Crystal  System  Functional  Remark  Result
the product complex of the gas-phase reaction Hf(CH3)2Cp2 + Si(OH)3(Si(OH)3) → Hf(Si(OH)3)(CH3)Cp2 + Si(OH)3(CH3)  singlet; second reactant: a molecular model of an oxygen vacancy, which is an Si-Si bond; surface modeled: silica  ωB97X-D3(BJ)  -  Si-C bond distance (bond that forms during the reaction) 1.85 Å; Si-C Mayer bond order (bond formed by the reaction) 1.18
the reaction CH3C(CH)O* → CH3CCH* + O* on Co/Si-terminated CoSi2(110)  -  rev-vdW-DF2  this method missed its lab check  energy barrier for the surface reaction from the adsorbed initial state 0.48 eV
equilibrium between [VO(H2O)5]²⁺ + C2H4O7P2⁴⁻ and [VO(C2H5O7P2)(OH)(H2O)2]²⁻ + 2 H2O in water  ligand, in any protonation state: 1-hydroxyethane-1,1-diphosphonate  PBE0-D3(BJ)/SMD//B3LYP-D4 with 12 explicit outer waters  the same calculation in ωB97M-V/SMD missed its lab check; the method's mean absolute error on like measurements is 3.3 log units; a structure keeps a stray imaginary mode  log K for binding at 25 °C 21.2
wurtzite GaN  Li substitutional on Ga neighboring a Si substitutional on Ga, lowest formation energy configuration for each q  DFT-r2SCAN  not checked against measurements  defect relaxation volume in charge state -1 at EF = E_VBM -4.7 Å^3; relaxation volume ΔV_rel of the -1 charge state, Fermi energy at the conduction band edge -10.5 Å^3; linear strain dependence of the formation energy under in-plane biaxial tension on (001), defect charge -1, Fermi level pinned at the valence band edge 117 meV/%; strain derivative of the defect formation energy for uniaxial stress along [100] (tensile strain positive), charge state -1, EF at the VBM, minimum over defect orientations 39 meV/%; max. dE_f/dε over orientations (uniaxial stress ∥ [100], tensile ε > 0, q = -1, EF = E_VBM) 40 meV/%
Si–N bond cleavage by aqueous HF2⁻ in the silicon nitride cluster model Si(OH)3-NHSi(NH2)3  extra explicit waters: 3, etchant: 1 M, mechanism: associative  PBE0-D3(BJ)/SMD//B3LYP-D4  this method missed its lab check; ωB97M-V's Si-N barriers are far below those from measured etch rates  ΔG‡(25 °C, largest rise from reactants or any earlier minimum) 66.1 kJ mol⁻¹; decadic logarithm of the Eyring–Polanyi rate per bond in s⁻¹ at 25 °C with etchant at 1 mol dm⁻³ 1.2
interstitial O near the amorphous-SiO2-on-amorphous-InGaZnO4 interface (model 2)  d = 1.1 Å from interface 2 into a-SiO2, first shell: 1 In / 1 O (charge +1), 3 In (charge -2)  DFT-HSE06  one site in one model; the defect moves or rebonds away from this site  net spin magnetic moment in charge state 0 0.00 μB; O–Zn bond length, the shortest bond of the O atom, in charge state 0 1.894 Å; net atomic charge on the O atom from IAO population analysis, charge state 0 -0.97 e
c-Si  substitutional Au neighboring substitutional Sn, charge 0, spin 1/2, about Cs symmetry, nucleus: Si with 4 Si at 2.35 to 2.37 Å, 2.36 Å from the atom with the most spin, mean of 2 alike  DD-PBE0 on HSE06 geometries  the isotropic part lacks core polarization  isotropic part of the ²⁹Si hyperfine tensor -12.2 MHz; ²⁹Si dipolar hyperfine coupling T (A∥ = a_iso + 2T) -3.83 MHz
Ge-I  divacancy, lowest formation energy configuration for each q  DFT-HSE06  the spin is unsure  defect level E(-2/-3) − Ev, hydrostatic strain with ΔV/V₀ = -1.5% 0.632 eV; defect level E(-2/-3) − Ev, hydrostatic strain with ΔV/V₀ = +1.5% 0.621 eV; charge transition level ε(-2/-3) relative to the VBM at -2% biaxial strain in the (001) plane, most favorable defect orientation 0.449 eV; charge transition level ε(-2/-3) relative to the VBM at +2% biaxial strain in the (001) plane, most favorable defect orientation 0.391 eV; CTL (-2/-3) from the valence band edge at -1% strain, [110] uniaxial loading, most favourable orientation 0.517 eV; CTL (-2/-3) from the valence band edge at +1% strain, [110] uniaxial loading, most favourable orientation 0.576 eV